Computed values

formula & case & theory & remark & result \\
\hline
gaseous tBuNHNH2 & name: tert-butylhydrazine & r2SCAN-D4//ωB97X-D3(BJ) & - & adiabatic ionization energy 6.98 eV \\
gaseous PdOBr & name: bromooxopalladium & CCSD(T)//ωB97X-D3(BJ) & not checked against measurements; a ground state's spin is unsure & adiabatic ionization energy 10.05 eV \\
gaseous RuOI & name: iodooxoruthenium & r2SCAN-D4//ωB97X-D3(BJ) & not checked against measurements; a ground state's spin is unsure & adiabatic ionization energy 8.90 eV; adiabatic electron affinity 2.44 eV \\
gaseous SnCl3(NEt2) & name: trichloro(diethylamido)tin & r2SCAN-D4//ωB97X-D3(BJ) & not checked against measurements; the ion is at best metastable & adiabatic ionization energy 7.89 eV \\
gaseous VCl & name: vanadium monochloride & PBE0-D3(BJ)//ωB97X-D3(BJ) & not checked against measurements & adiabatic ionization energy 7.49 eV; vertical electron affinity 0.92 eV; adiabatic electron affinity 0.95 eV; anion vertical detachment energy 1.02 eV \\
gaseous Ru(iPrCp)2 & name: bis(isopropylcyclopentadienyl)ruthenium & ωB97M-V//ωB97X-D3(BJ) & not checked against measurements & adiabatic ionization energy 6.87 eV \\
gaseous SnCl3(OtBu) & name: (tert-butoxo)trichlorotin & PBE0-D3(BJ)//ωB97X-D3(BJ) & not checked against measurements; the ion is at best metastable & adiabatic ionization energy 9.33 eV \\
gaseous Co(OH) & name: hydroxocobalt & r2SCAN-D4//ωB97X-D3(BJ) & not checked against measurements & adiabatic ionization energy 8.06 eV; vertical electron affinity 1.17 eV; adiabatic electron affinity 1.20 eV; anion vertical detachment energy 1.31 eV \\
gaseous SnF4(CO) & name: carbonyltetrafluorotin & ωB97M-V//ωB97X-D3(BJ) & not checked against measurements; DFT may falsely share the charge between the ion's pieces & adiabatic ionization energy (the cation is in loosely held pieces) 12.37 eV \\
gaseous C2F5I & name: pentafluoroiodoethane & r2SCAN-D4//ωB97X-D3(BJ) & - & adiabatic ionization energy 10.01 eV \\
gaseous MnMe(CO)4 & name: tetracarbonyl(methyl)manganese & B2GP-PLYP-D3(BJ)//ωB97X-D3(BJ) & not checked against measurements; a ground state's spin is unsure & adiabatic ionization energy 9.00 eV \\
gaseous tBu-dad & name: 1,4-di-tert-butyl-1,4-diazabutadiene & B2GP-PLYP-D3(BJ)//ωB97X-D3(BJ) & the ion is at best metastable & adiabatic ionization energy 8.38 eV \\
gaseous NbCl5(PH3) & name: pentachloro(phosphine)niobium & r2SCAN-D4//ωB97X-D3(BJ) & not checked against measurements; DFT may falsely share the charge between the ion's pieces & adiabatic ionization energy (the cation is in loosely held pieces) 9.02 eV \\
gaseous GaMe2(NC4H8) & name: dimethyl(pyrrolidino)gallium & B2GP-PLYP-D3(BJ)//ωB97X-D3(BJ) & not checked against measurements & adiabatic ionization energy 7.18 eV \\
gaseous GaCl2(NEtMe) & name: dichloro(ethylmethylamido)gallium & B2GP-PLYP-D3(BJ)//ωB97X-D3(BJ) & not checked against measurements & adiabatic ionization energy 8.28 eV; adiabatic electron affinity 1.12 eV; anion vertical detachment energy 2.23 eV \\
gaseous EtC≡CEt & name: 3-hexyne & r2SCAN-D4//ωB97X-D3(BJ) & - & adiabatic ionization energy 8.69 eV \\
gaseous CHClI & name: chloroiodomethyl radical & ωB97M-V//ωB97X-D3(BJ) & - & adiabatic ionization energy 7.99 eV \\
gaseous SnCl4(py) & name: tetrachloro(pyridine)tin & PBE0-D3(BJ)//ωB97X-D3(BJ) & not checked against measurements; DFT may falsely share the charge between the ion's pieces & adiabatic ionization energy (the cation is in loosely held pieces) 9.16 eV \\
gaseous HfF3(CO) & name: carbonyltrifluorohafnium & ωB97M-V//ωB97X-D3(BJ) & not checked against measurements & adiabatic ionization energy 7.18 eV \\
gaseous Nb(vinyl)Cl3 & name: trichloro(vinyl)niobium & ωB97M-V//ωB97X-D3(BJ) & not checked against measurements & adiabatic ionization energy (the cation is rearranged) 7.39 eV \\
gaseous AlH(iPr) & name: hydrido(isopropyl)aluminium & ωB97M-V//ωB97X-D3(BJ) & - & adiabatic ionization energy 6.31 eV \\
gaseous nPrCHO & name: butanal & r2SCAN-D4//ωB97X-D3(BJ) & - & adiabatic ionization energy 9.32 eV \\
gaseous B(NHMe)3 & name: tris(methylamino)borane & ωB97M-V//ωB97X-D3(BJ) & not checked against measurements & adiabatic ionization energy 8.04 eV \\
gaseous GaFCl2 & name: dichlorofluorogallium & B2GP-PLYP-D3(BJ)//ωB97X-D3(BJ) & not checked against measurements & adiabatic ionization energy 11.69 eV; vertical electron affinity 0.49 eV; adiabatic electron affinity 1.85 eV; anion vertical detachment energy 3.19 eV \\